Q: What does RPBE//rev-vdW-DF2 give for the reaction Rh(C2H4)2(acac)* → Rh(C2H4)2* + acac* on Rh(111) precovered with 10.2 O per nm² (1.57 nm² cell, acac: acetylacetonate)?
A: The ETS − E(gas-phase reactant) is 2.31 eV.

Task: estimate the RPBE//rev-vdW-DF2 result for the reaction MoF6* → MoF5* + F* on Mo(321) precovered with 10.8 F per nm² (1.11 nm² cell) (remark: any barrier to entering the layer is left out).
Answer: ETS − E(gas-phase reactant) 0.47 eV